Simulation summary

Na4Fe3ZnAs4 (sodium iron zinc arsenide) (Pmm2), -0.5% uniaxial strain along [100]
functional: PBE
d_max from Fe to its first coordination shell: 2.881 Å
average transverse strain: 0.170 %

Fe-Co-Ni compound FeCo2Ni (Cmmm)
functional: PBE
d_max from Fe to its first coordination shell: 2.508 Å

Mn-Fe-Co-Ni compound MnFe2Co2Ni7 (Pmmm), -1% biaxial strain in the (001) plane
functional: PBE
d_max from Fe to its first coordination shell: 2.531 Å
lattice strain perpendicular to the (001) planes: 1.193 %

FeNbSe4 (iron niobium selenide) (Cm), -0.5% biaxial strain in the (100) plane
functional: PBE+D3(BJ)
d_max from Fe to its first coordination shell: 2.431 Å
lattice strain perpendicular to the (100) planes: 0.363 %

Fe-Co-Ni compound FeCoNi (Imm2), +2% biaxial strain in the (001) plane
functional: PBE
d_max from Fe to its first coordination shell: 2.550 Å
lattice strain perpendicular to the (001) planes: -1.277 %

CsKFe4As4 (cesium potassium iron arsenide) (Cmmm)
functional: PBE
d_max from Fe to its first coordination shell: 2.342 Å

FeCoF4 (iron cobalt fluoride) (Cmmm), -0.8% uniaxial strain along [010]
functional: PBE
d_max from Fe to its first coordination shell: 2.109 Å

Fe-Pt-Cu compound FePt2Cu (Pmmm), -1% uniaxial strain along [010]
functional: PBEsol
d_max from Fe to its first coordination shell: 2.737 Å
average transverse strain: 0.398 %

Mn-Fe-Pt compound MnFePt2 (Pmmm), -1.6% uniaxial strain along [010]
functional: PBE
d_max from Fe to its first coordination shell: 2.796 Å
average transverse strain: 0.631 %

MnFe2Pt (Pmm2), -1.5% uniaxial strain along [010]
functional: PBE
d_max from Fe to its first coordination shell: 3.167 Å
average transverse strain: 0.645 %

Sc-Fe-Rh compound ScFeRh (Imma), -1.5% biaxial strain in the (001) plane
functional: PBE
d_max from Fe to its first coordination shell: 2.542 Å
lattice strain perpendicular to the (001) planes: 1.592 %

FeTaO2Se2 (P2/m), -1.5% uniaxial strain along [001]
functional: PBEsol
d_max from Fe to its first coordination shell: 2.127 Å
average transverse strain: 0.534 %

FeNiB (iron nickel boride) (Amm2), +1% uniaxial strain along [001]
functional: PBE
d_max from Fe to its first coordination shell: 2.705 Å
average transverse strain: -0.286 %

Fe3Co (Cmmm), +1.6% uniaxial strain along [100]
functional: PBEsol
d_max from Fe to its first coordination shell: 2.438 Å
average transverse strain: -0.546 %

Sb2RuFeO6 (C2/m), at 5 GPa
functional: PBE
d_max from Fe to its first coordination shell: 2.008 Å
volumetric strain: -4.109 %

iron phosphorus trisulfide (C2/m), +2.25% biaxial strain in the (001) plane
functional: rVV10
d_max from Fe to its first coordination shell: 2.582 Å
lattice strain perpendicular to the (001) planes: -0.907 %